Simulation summary

Within the study of a defect (r2SCAN, against HSE06's band edges), boron-site beryllium in tetragonal AgBSe2 (I-42d) is found to have a dopant formation energy at mid-gap of -0.69 eV.